First-principles data

compound  system  functional  remark  result
SiOCH model surface of methylated a-SiO2 (2.8 Si-CH3/nm², 1.4 OH/nm²)  tricarbonyl(trimethylenemethane)ruthenium adsorbed on a full inhibitor layer of butanoic acid (bound by nPrCOOH + OH* → C4H7O2* + H2O; 0.7 per nm²), 1.45 nm² surface unit cell  transition-state theory on HSE06-D3(BJ)//r2SCAN+rVV10  not checked against measurements; one patch of a glass that a learned potential made; the slab may have a lower form; with estimated vibrations  log10 of the rate constant of molecular desorption in s⁻¹ (150 °C) 11.3; log10 of the rate constant of molecular desorption in s⁻¹ (250 °C) 12.6
clean ruthenium (0001) surface  (ethylcyclopentadienyl)(pyrrolyl)ruthenium adsorbed on a full inhibitor layer of (dimethylamino)trimethylsilane (bound by SiMe3(NMe2) → SiC5H14N* + ½ H2; 1.9 per nm²), 1.57 nm² surface unit cell  transition-state theory on rev-vdW-DF2//r2SCAN+rVV10  not checked against measurements; with estimated vibrations  log10 of the rate constant of molecular desorption in s⁻¹ (150 °C) 12.2